Simulation summary

compound  theory  remark  result
homogeneous gas reaction in which RhCl(CO) oxidatively adds Si₂H₆ to afford Rh(SiH₃)₂Cl(CO)  PW6B95-D3(BJ) on a saddle from the learned potential OrbMol-v2  not checked against measurements; DFT didn't confirm this saddle  transition-state electronic energy relative to the separated reactants (triplet path, step 2 of 2) -41.9 kJ/mol
metathesis reaction WF₆(g) + SiH₃N(CH₃)₂(g) → W(N(CH₃)₂)F₅(g) + SiH₃F(g)  PBE0-D3(BJ) on a saddle from the learned potential OrbMol-v2  not checked against measurements; DFT didn't confirm this saddle  transition-state electronic energy relative to the separated reactants (singlet path) 24.7 kJ/mol